[DFT (r2SCAN)] Sr₄Au₂O (#11): E_form = -1.3 eV atom⁻¹
[DD-r2SCANH] C₈H₆S₂ (#14), ε_[001] = -1.5%, uniaxial: calculated electronic band gap = 4.8 eV